Computed values

crystal & system & theory & remark & imaginary frequency of H with host atoms frozen, lowest of three modes [cm^-1] & second-highest of the three vibrational frequencies of H in the frozen host [cm^-1] & H vib. freq. (highest of 3, fixed host) [cm^-1] \\
\hline
an extra H atom in amorphous Ti47N33O20 & in one cell, at the highest saddle of the easiest endless path, with nearby atoms Ti 1.92, Ti 2.11, O 2.17, Ti 2.27, Ti 2.45 Å away & r2SCAN & a learned potential made the glass & 324 & 1061 & 1291 \\